{"compound": "Ag2CdO4", "space_group": "C2/c", "system": "Hg substituting for Cd, 1 in 4", "method": "HSE06", "theoretical widest DOS gap near the Fermi level EF [eV]": 2.100, "theoretical occupied-unoccupied gap [eV]": 2.100}
{"compound": "Ca2SnO4", "space_group": "Pbam", "method": "HSE06", "ΔEf [eV per atom]": -2.5}